Computed values

compound	space group	functional	result
C6H15CdN9O3	Cc	r2SCAN+rVV10 shifted to the HSE06 gap	principal refractive index at 589 nm (26° from a) 1.58; real part of the refractive index for E ∥ b at 589 nm 1.71; index of refraction at 589 nm for light polarized 35° from the c-axis 1.72
YZr5O12	P1	r2SCAN shifted to the HSE06 gap	principal refractive index at 589 nm (13° from a) 2.22; index of refraction at 589 nm for light polarized 37° from the c-axis 2.28; refractive index at 589 nm for light polarized at 27° to b 2.69